Computed values

Calculations on cubic rocksalt (B1) AlN with 4.17% antimony substitution on the cation sublattice (zero external stress, random alloy modelled by one Al46Sb2N48 SQS) with r²SCAN+rVV10 yield an effective coordination number of Al of 5.9, a mean bond length of Al of 2.033 Å, an effective coordination number of Sb of 6.0, a mean bond length of Sb of 2.224 Å, an effective coordination number of N of 5.9 and a mean bond length of N of 2.037 Å.

With HSE06 on r²SCAN+rVV10 geometries, we obtain for perovskite CaTiO3 with 1 Pb for Ca in 8 formula units (stress-free, space group Pm) (remark: not checked against measurements) a calculated band gap of 3.08 eV.

With LAK on r²SCAN geometries, we obtain for a Zn atom (bonded to 4 O at 1.89 to 2.02 Å) in amorphous Ga-Zn oxide (Ga:Zn = 5:1) (defect-free, quenched sample 5) (remark: such values missed their lab check; a learned potential made the glass) a quadrupole coupling C_Q of ⁶⁷Zn of 18.4 MHz.

Calculations on the v_Si–H_i pair in beta-Si3N4 (space group P63/m) (total magnetic moment 0 μB for q = -1 and 1 μB for q = -2, metastable configuration at q = -2) with DD-r²SCAN (remark: a lower electronic state was found; one charge is never the lowest (negative U); such values missed their lab check) yield a vertical emission energy if radiative (electron capture at charge -1) of 0.69 eV, a vertical photoionization energy (electron release from charge -2) of 6.64 eV, a vertical emission energy if radiative (hole capture at charge -2) of 0.31 eV and a vertical photoionization energy (hole release from charge -1) of 6.26 eV.